optB88-vdW predicts that ordered Sn0.5Ge0.2Si0.3 (space group Imm2) has a DOS near EF (about ±0.2 eV) of 0.100 states/eV per atom.